{"formula": "CoPt2Ni", "sg": "Cm", "case": "Au substituting for Ni (site 3 of 3), 1 in 12", "xc": "PBEsol", "remark": "doubtful: it relaxed to a cell whose proportions differ from the given one's by over 8%", "substitution energy [eV]": 0.68}